Simulation summary

DFT (PBEsol) gives orthorhombic ordered Ba0.25Sr0.75O2 (Imm2, no. 44) (remark: doubtful: the cell and its end members may not have kept one structure) an energy of mixing ΔE_mix (reference states: SrO2 and BaO2, both in space group Cmcm) of 14.06 meV atom⁻¹. HSE06 hybrid DFT gives Na8SF6 (R-3) a volume of 16.0 Å^3/atom.